Simulation summary

Formula & Symmetry & System & Theory & Remark & Net p spin on the atom (in its PAW sphere) [electrons] \\
\hline
monoclinic hafnia & - & vacant Hf site, charge -3, spin 1/2, about C1 symmetry, nucleus: O with 4 Hf at 2.17 to 2.29 Å and 1 O at 2.20 Å, 2.2 Å from the atom with the most spin & HSE & this charge is never the stable one & 0.169 \\
alpha-quartz silicon dioxide & No. 154 & H interstitial defect neighboring Hf substituting for Si, charge 0, spin 1/2, about C1 symmetry, nucleus: O with 2 Si at 1.61 to 1.62 Å, 2.33 Å from the atom with the most spin, mean of 2 alike & HSE & this charge is never the stable one & 0.021 \\